Within DFT-LDA, InGa2AlSe4 (space group P3m1) (+2% biaxial strain in the (0001) plane, other dimensions held) is found to have an effective mass of electrons of 0.08 m0.
SnGe₂Te₃ (space group P3̄m1) was studied in HSE06 hybrid DFT, where its calculated min. direct gap equals 0.270 eV.
Within r2SCAN meta-GGA, SnGe (space group Cm) (biaxially strained by -1% in the (001) plane) is found to have a DOS within ~0.2 eV of EF of 0.389 states/eV per atom.
Within r2SCAN+D3(BJ), CsPbICl₂ (space group P4/mmm) is found to have an average volume per atom of 40.6 Å3/atom.